DFT results

monoclinic CrPS₄ (C2/m) was studied in DFT-r2SCAN (remark: doubtful: it includes the strain energy of another functional's geometry), where its heat of formation equals -0.62 eV per atom.

Within DFT-r2SCAN, a (100)-oriented film of ZnO (thickness ≈ 11 Å, Mg substituted for the outermost Zn) is found to have a calculated direct band gap of 1.814 eV.

Within DFT (LDA), rock-salt PbSe is found to have a calculated occupied-unoccupied gap of 0.000 eV.

Within DFT-HSE06, trigonal CdZn₂S₃ (P3m1) is found to have a calculated largest eigenvalue gap in the neighborhood of the Fermi level of 2.448 eV and a calculated occupied-unoccupied gap of 2.448 eV.